[optB88-vdW//r2SCAN+rVV10] native-oxide model for ruthenium consisting of a disordered RuO₂ layer on Ru(0001) with 3.8 OH per square nanometre, tricarbonyl(trimethylenemethane)ruthenium adsorbed on a full inhibitor layer of (dimethylamino)trimethylsilane (bound by SiMe3(NMe2) + H* → SiC3H9* + C2H7N; 2.5 per nm²), 1.57 nm² supercell (remark: not checked against measurements; its electronic state is in doubt; one patch of a glass that a learned potential made): molecular adsorption energy (negative if bound) = -0.67 eV
[ωB97X-D3(BJ)] gaseous CFCl2I⁺, doublet, cation of: dichlorofluoroiodomethane: C-F distance = 1.311 Å, shortest C-Cl distance (center to ligand) = 1.702 Å, longest C-Cl distance (center to ligand) = 1.754 Å, C-I distance = 2.205 Å, Cl-C-Cl angle = 115 degrees, smallest Cl-C-F angle = 112 degrees